Calculations on La2Ni2Zn (Immm, orthorhombic) with BEEF-vdW yield a mean atomic volume of 21 Å³/atom.